DFT results

Calculations on K incorporated on the C sublattice in zinc blende SiC (+3 charge state, 1 × 10²⁰ defects per cm³, excluding phonon scattering by free carriers) with r2SCAN + T-matrix and Boltzmann transport (remark: this method missed its lab check on dopants that give free carriers; the defect's scattering is probably a little low; may not be converged in the phonon mesh) yield a lattice thermal conductivity at 300 K with a boundary scattering length of 20 nm of 27.9 W m⁻¹ K⁻¹, a lattice thermal conductivity at 300 K with a boundary scattering length of 100 nm of 59.7 W m⁻¹ K⁻¹ and a lattice thermal conductivity at 300 K with a boundary scattering length of 1000 nm of 98.9 W m⁻¹ K⁻¹.